First-principles data

r2SCAN+rVV10 gives the etch step CF3I(g) → CF3 (on 1 O) + I (on 2 Zn) (CF3I breaking its C-I bond) on clean (10-10) face of ZnO in the wurtzite structure (1.34 nm² surface cell) a I-C distance at the transition state (a bond that the reaction breaks) of 2.81 Å and a lower bound on the transition state's imaginary frequency of 206 cm-1.